Computed values

At the r2SCAN level, Pd$_{6}$PtAg$_{2}$ (space group C2/m) shows a bulk modulus of 166 GPa.
At the r2SCAN level, potassium closo-hexaborate (space group Fm$\bar{3}$m) shows a bulk modulus of 18 GPa.
At the r2SCAN+rVV10 level, Pd2AuF6 (space group C2/m) shows a bulk modulus of 31 GPa.
According to r2SCAN, TiTa$_{3}$Mn$_{2}$ (space group P4/mmm) has a bulk modulus of 209 GPa.